Calculated properties

DFT-r2SCAN gives YScRhPt intermetallic (P4mm, tetragonal) a lattice parameter along the a axis of 3.344 angstrom and a c-axis lattice parameter of 6.728 angstrom. DFT-r2SCAN predicts that gold substituting for cobalt (AuCo) in HfCo₂Ga intermetallic (P4/mmm, tetragonal) (1/16 substitution) has a lattice parameter along the a axis of 4.027 angstrom, a c-axis lattice parameter of 3.385 angstrom, a mean distance between the dopant and its 12 nearest neighbours of 2.771 angstrom and a relative variation of the volume per atom of 2.506 %. DFT-r2SCAN predicts that magnesium substituting for tungsten (MgW) in tungsten trioxide (P-42₁m, tetragonal) (1/8 substitution) has a lattice parameter along the a axis of 7.606 angstrom, a c-axis lattice parameter of 3.917 angstrom, a mean distance between the dopant and its 6 nearest neighbours of 2.001 angstrom and a relative variation of the volume per atom of 1.535 %. DFT-r2SCAN predicts that ordered GaP₀.₈Sb₀.₂ (Cm, monoclinic) has a lattice parameter along the a axis of 13.08 angstrom, a lattice parameter b of 3.947 angstrom and a c-axis lattice parameter of 9.673 angstrom. r2SCAN+D3(BJ) predicts that the gallium tin telluride GaSnTe (R-3m, rhombohedral) has a lattice parameter along the a axis of 4.297 angstrom, a c-axis lattice parameter of 36.26 angstrom, a mass density of 5.430 g/cm^3, an average nearest-neighbor distance of 2.650 angstrom and a mean interlayer spacing ⟨d⟩ of 12.09 angstrom. DFT-r2SCAN gives tantalum monoboride (Fm-3m, cubic) a lattice parameter along the a axis of 4.583 angstrom, a mass density of 13.23 g/cm^3, an average nearest-neighbor distance of 2.292 angstrom and a mean separation ⟨d⟩ between tantalum and its 6 closest neighbors of 2.292 angstrom. Experiment gives TaB (Cmcm) a density of 14 g/cm³ (ceramic, listed as bulk density). DFT-r2SCAN gives Nb₇Mo₅ intermetallic (Cmmm, orthorhombic) a lattice parameter along the a axis of 6.482 angstrom, a lattice parameter b of 19.43 angstrom and a c-axis lattice parameter of 3.221 angstrom. DFT-r2SCAN predicts that tin substituting for antimony (SnSb) (site 1 of 2) in Ga₄PAs₂Sb (P3m1, trigonal) (1/6 substitution) has a lattice parameter along the a axis of 4.026 angstrom, a c-axis lattice parameter of 26.80 angstrom, a mean distance between the dopant and its 4 nearest neighbours of 2.561 angstrom and a relative variation of the volume per atom of -0.226 %. DFT-r2SCAN gives barium yttrium oxide (Fd-3m, cubic) a lattice parameter along the a axis of 9.955 angstrom. DFT-r2SCAN gives the scandium bismuth telluride Sc₄BiTe₃ (I4/mmm, tetragonal) a lattice parameter along the a axis of 5.915 angstrom and a c-axis lattice parameter of 11.84 angstrom. DFT-r2SCAN predicts that the barium iridium tin germanide BaIrSnGe (P4/nmm, tetragonal) has a lattice parameter along the a axis of 4.223 angstrom, a c-axis lattice parameter of 12.13 angstrom, a mass density of 7.994 g/cm^3, an average nearest-neighbor distance of 2.836 angstrom and a shortest interatomic contact of 2.466 angstrom. DFT-r2SCAN predicts that arsenic substituting for phosphorus (AsP) in Y₈ZnP₃Te₄ (R-3m, rhombohedral) (1/6 substitution) has a lattice parameter along the a axis of 8.341 angstrom, a c-axis lattice parameter of 21.09 angstrom, a mean distance between the dopant and its 6 nearest neighbours of 2.881 angstrom and a relative variation of the volume per atom of 0.527 %.